Within DFT-PBEsol, neutral V_In in AlIn2Sc2N5 (C2/m, monoclinic) (30-atom cell) (remark: doubtful: the moment doesn't fit the electron count, so bands are partly filled on this k-mesh) is found to have a net μ_spin per cell of 0.821 Bohr magnetons and a largest atomic spin magnetic moment of 0.073 Bohr magnetons.
Within DFT-PBEsol, the (010) surface of ordered Sn0.5Si0.5O2 (Cmmm, orthorhombic) (6.4 Å film) is found to have a computed smallest direct gap of 1.661 eV.
Within r²SCAN+D3(BJ), the (11-20) surface of SnNaN (P6_3mc, hexagonal) (6.6 Å film) (remark: doubtful: it includes the strain energy of another functional's geometry) is found to have a surface energy γ of 1.06 J m-2.
Se substituting for S in shandite-type Ni3Sn2S2 (R-3m) (1 in 8) was studied in PET-OMat-S (machine-learned potential), where its substitution energy E_sub equals 0.33 eV.
S_Se (site 1 of 3) in PbPSe3 (P2_1/c, monoclinic) (1 in 24) was studied in WC (remark: doubtful: it includes the strain energy of another functional's geometry), where its substitution energy E_sub equals -0.24 eV.
Within revPBE, ordered In0.75Al0.25N (Pm, monoclinic) is found to have a computed energy band gap of 0.40 eV.
Within PBE+D3(BJ), the (0001) surface of beta-germanium nitride (P6_3/m, hexagonal) (7.7 Å film) is found to have an ionization energy of 5.93 eV.
Within DFT-PBEsol, the (0001) surface of Fe6LiGe4 (R-3m, rhombohedral) (19.1 Å film) is found to have an average nearest-neighbour interatomic distance of 2.429 Å, a vertical distance between the film's topmost and bottommost nuclei of 17.88 Å and a shortest interatomic distance of 2.411 Å.
The (11-20) surface of ordered Cs0.5K0.5Br (R-3m, rhombohedral) (7.5 Å film) was studied in PBE+D3(BJ), where its ionization energy equals 5.17 eV.
A neutral Ir-on-Ni antisite in IrPd2NiGe2 (P-4m2) (24-atom cell, from the pure elements) was studied in DFT-PBE, where its E_form equals 1.15 eV.
Within DFT-PBEsol, In_Si in L21 MnCo2Si (1 in 8) (remark: doubtful: the average over energy may be far from the value at the Fermi level itself, and can even change the other way) is found to have a spin polarisation in the vicinity of the Fermi level of 61.90 %.
An isolated sheet of ordered In0.5Al0.5Te was studied in revPBE (remark: doubtful), where its ionization energy equals 4.97 eV.
Within DFT-PBE, InGaAsBi (Pmm2, orthorhombic) (under +2.4% of biaxial strain in the (100) plane ({100} on the underlying tetragonal axes)) is found to have a unit-cell edge length a of 4.308 Å, a b-axis lattice constant of 4.581 Å and a c-axis length of 6.536 Å.
W3MoCr4N8 (P-3m1, trigonal) was studied in DFT-r2SCAN (remark: doubtful: the cell and its end members may not have kept one structure), where its E_mix (ref. CrMoN2 and CrWN2, both P-3m1) equals -1.862 meV/atom.
Within DFT-PBEsol, a neutral Nb vacancy in ZrNbC2 (R-3m) (28-atom cell) is found to have a density of states within about 0.4 eV of the Fermi energy of 0.287 states/eV per atom.
The (110) surface of LiVF4 (I41/a) (6.9 Å film) was studied in DFT-PBE, where its computed energy band gap equals 0.95 eV.
Within optB88-vdW, the (10-10) surface of NbTi2CN2 (P-3m1, trigonal) (5.3 Å film) is found to have a density of states within about 0.2 eV of the Fermi energy of 0.801 states/eV per atom.
Hg substituting for Zn in ZnCdTe2 (P-4m2) (1 in 8) was studied in DFT-PBEsol (remark: doubtful: it includes the strain energy of another functional's geometry), where its substitution energy E_sub equals 0.20 eV.
Within DFT-PBE, the (100) surface of Cu2SrO3 (Pmmn, orthorhombic) (9.9 Å film) is found to have a computed energy band gap of 0.00 eV.
Neutral V_N (next to 1 Ge and 2 Si) in ordered Ge0.5Si2.5N4 (I-4, tetragonal) (28-atom cell, from the pure elements) was studied in SevenNet-0+D3(BJ) (machine-learned potential), where its E_form equals 3.91 eV.
Within DFT-PBEsol, AlInPAs (Cm, monoclinic) is found to have a computed energy band gap of 0.75 eV.
Sc2TiSiO7 (Cm) was studied in DFT-PBE (remark: without LO-TO splitting), where its highest phonon wavenumber at q = 0 (without LO–TO splitting) equals 974 cm^-1.
Within DFT-PBE, neutral V_Ti in TiZrHfN3 (P3m1, trigonal) (24-atom cell) is found to have an average outward relaxation of the first-neighbor shell around the defect of 0.093 Å and a largest displacement of a host atom of 0.100 Å.
An isolated sheet of 3R-MoSSe (R3m, rhombohedral) (1 layer) was studied in DFT (LDA) (remark: doubtful: it includes the strain energy of another functional's geometry), where its formation energy from the elements equals -0.87 eV per atom.
Within DFT (LDA), neutral Cu_Hf in HfZnCu2S4 (I-4, tetragonal) (32-atom cell, from the pure elements) (remark: doubtful: it includes the strain energy of another functional's geometry) is found to have an E_form of 4.57 eV.
Within DFT-HSE06, Hg4Te3Se (P-43m) (remark: doubtful: it includes the strain energy of another functional's geometry) is found to have an E_mix (ref. HgTe and HgSe, both F-43m) of 7.730 meV/atom.
The (0001) surface of C40 niobium disilicide (P6_422, hexagonal) (6.6 Å film) was studied in DFT (LDA), where its density of states within about 0.2 eV of the Fermi energy equals 0.923 states/eV per atom.
Within DFT-PBE, a slab cut parallel to the (110) plane of WGeSi (about 9 Å thick, with V for the outermost Ge) is found to have a work function of 4.85 eV.
Mg2H4MoWO10 (P1, triclinic) was studied in DFT-PBEsol, where its formation energy from the elements equals -1.99 eV per atom.
Within DFT-PBEsol, Se_P in ordered AlP0.5As0.5 (R3m, rhombohedral) (1 in 7) is found to have a substitution energy E_sub of 0.52 eV.
Within PET-OMAD-S (machine-learned potential), the (110) surface of TiNaRbF6 (F-43m, cubic) (9.0 Å film) is found to have a surface energy γ of 0.29 J m-2.
Within revPBE, the (001) surface of FeSi-type cobalt monosilicide (6.6 Å film) is found to have a work function of 4.44 eV. Experimentally, CoSi (P213) has a work function of 4.87 eV (polycrystal).